Calculated properties

Calculations on thermal ALD of Ru on Ru(10-11) using Ru(chd)(CO)3 and N2H4 (doses: 10 Pa for 2 s then 100 Pa for 10 s, with 5 s purges, chd: 1,3-cyclohexadiene) with a mean-field microkinetic model on RPBE//rev-vdW-DF2 (worse than guessing on published processes) (remark: this model missed its lab check; the precursor already loosens a ligand as it lands; the model has no sink for the precursor's carbon, so any that stays limits growth; unlimited, CVD-like growth from an endless supply of gas, with solid C favoured) yield a net number of Ru atoms deposited per unit area per cycle at 200 °C of 2000 atoms/nm², a net number of Ru atoms deposited per unit area per cycle at 300 °C of 2400 atoms/nm² and a net number of Ru atoms deposited per unit area per cycle at 400 °C of 1400 atoms/nm².